Calculated properties

We ran the RPA on formation and cohesion (on r2SCAN's orbitals) on Al1 Os5 Ti4 in #123 (remark: from hcp Ti) and found that its formation energy by the RPA is -0.638 eV per atom.
When Be1 Fe2 Ti3 in #123 is calculated with the RPA on formation and cohesion (on r2SCAN's orbitals) (remark: from hcp Ti), the formation energy by the RPA is -0.313 eV per atom.
We ran the RPA on formation and cohesion (on r2SCAN's orbitals) on dolomite-type MgSn(BO3)2 (remark: from white Sn) and found that its formation energy by the RPA is -2.58 eV per atom.
We ran the RPA on formation and cohesion (on r2SCAN's orbitals) on Ca1 In6 Ni4 in #187 (remark: from fcc In) and found that its formation energy by the RPA is -0.20 eV per atom.
We ran the RPA on formation and cohesion (on r2SCAN's orbitals) on O2 Sn1 in #122 (remark: from white Sn) and found that its formation energy by the RPA is -1.47 eV per atom. In the lab, O2 Sn1 (cassiterite, P42/mnm) shows a formation enthalpy of -581 kJ/mol (298 K).
When Ir5Sn7 in I4mm is calculated with the RPA on formation and cohesion (on r2SCAN's orbitals) (remark: from white Sn), the formation energy by the RPA is -0.367 eV per atom.
We ran the RPA on formation and cohesion (on r2SCAN's orbitals) on Co1 Te1 in #194 (remark: from ferromagnetic hcp Co) and found that its formation energy by the RPA is 0.03 eV per atom. In experiments on Co1 Te1 (P63/mmc), the formation enthalpy is -37.6 kJ/mol, or -0.195 eV/atom (NiAs type, 298 K).
We ran the RPA on formation and cohesion (on r2SCAN's orbitals) on As5 Fe12 in #155 (remark: from grey As) and found that its formation energy by the RPA is -0.091 eV per atom.
We ran the RPA on formation and cohesion (on r2SCAN's orbitals) on Ga1 La1 Zn1 in #194 and found that its formation energy by the RPA is -0.561 eV per atom.
We ran the RPA on formation and cohesion (on r2SCAN's orbitals) on BiInO4 in Cmmm (remark: from fcc In) and found that its formation energy by the RPA is -1.29 eV per atom.
We ran the RPA on formation and cohesion (on r2SCAN's orbitals) on F2 O2 Sr2 in #12 and found that its formation energy by the RPA is -3.15 eV per atom and its cohesive energy by the RPA is 4.72 eV per atom.
We ran the RPA on formation and cohesion (on r2SCAN's orbitals) on L10 MnPd in #123 (remark: from α-Mn) and found that its formation energy by the RPA is -0.57 eV per atom.